DFT results

With r2SCAN+rVV10, we obtain for HfTiSe3 in P-31m a magnetic moment per atom of 0.00 μB per atom.
With r²SCAN, we obtain for Li4SbN3 in Ibca a magnetic moment per atom of 0.00 μB per atom.